Calculated properties

Q: What does r2SCAN+rVV10 give for a substrate-free Hf$_{0.5}$Zr$_{0.5}$O$_2$ film 5 cation layers thick, cut parallel to the (111) plane of the non-polar Pbcn crystal (indexed on a 4.9 × 5.7 × 5.2 Å cell, Hf and Zr in alternate planes, at -1.5% biaxial strain, bare) (remark: not checked against measurements; it may have no barrier to the lower form; only metastable; the k-mesh can miss a band edge)?
A: The ionization energy at the positive polar face is 7.24 eV, the IP on the negative side of the polarization is 7.13 eV, the electron affinity E$_{vac}$ − E$_C$ on the side with positive bound polarization charge is 3.11 eV, the P− surface electron affinity is 3.00 eV and the calculated band-gap energy (counting any surface states) is 4.13 eV.